Computed values

crystal, space group, theory, average distance d_avg from Pt to the 8 nearest atoms [Å]
CaNi2PtAl2, Cmmm, DFT (r2SCAN), 2.623